Computed values

When SiMe2Cl2 adsorbed on hydroxylated monoclinic ZrO2(-111), with 4.5 bridging OH per nm² (molecularly adsorbed at 0.75 per nm²) is calculated with r2SCAN+rVV10 (remark: partly dissociated, with a bond stretched by over 18%; at best metastable, as a reacted form is lower in r2SCAN+rVV10; a bond of the surface opens), the minimum Cl-Zr distance between adsorbate Cl and surface Zr is 2.58 Å, the minimum Si-O distance between adsorbate Si and surface O is 1.86 Å, the closest H···Cl hydrogen-bonding contact, surface O-H as donor is 2.17 Å, the maximum change in Si–Cl bond length upon adsorption is 0.377 Å and the maximum change in Si–C bond length upon adsorption is 0.077 Å.